First-principles data

r²SCAN gives Ti6InSb [Pm-3] a density of states at the Fermi energy of 0.67 per eV per atom.